Calculated properties

r2SCAN + T-matrix and Boltzmann transport predicts that Cl at an interstitial site in hexagonal gallium(III) nitride (q = +1, defect density 1×10²⁰ cm⁻³, RTA at 300 K, without phonon-carrier scattering) (remark: this method missed its lab check on dopants that give free carriers; the defect's scattering is probably a little low) has an upper cutoff frequency for 50% of the cumulative phonon thermal conductivity of 3.3 THz and a phonon MFP at 50% thermal conductivity accumulation of 99 nm.